DFT results

We ran r2SCAN meta-GGA on CaScAuTe₃ (001) [P2₁/m] (9.6 Å slab) (remark: doubtful: it includes the strain energy of another functional's geometry) and found that its specific surface energy is 0.19 J/m^2.